{"formula": "Ga10AlInSb8As4", "sg": "P1, no. 1", "xc": "DFT-PBEsol", "energy of mixing from Ga5AlSb4As2 and Ga5InSb4As2 in the Cm structure [meV/atom]": -0.231}